Computed values

With r2SCAN+rVV10, we obtain for indium sesquitelluride [Imm2] a density of 5.64 g/cm^3, an energy relative to competing phases of 2 meV/atom and an atomization energy per atom of 2.97 eV/atom. When In2Te3 (F-43m) is measured, the cohesive energy is 2.72 eV per atom (heats of formation). When In2Te3 (β, sphalerite, F-43m) is measured, the density is 5.73 g/cm³.

With r²SCAN, we obtain for CaLuAlO4 [I4mm] a density of 6.65 g/cm^3, an energy relative to competing phases of 48 meV/atom and an atomization energy per atom of 6.51 eV/atom.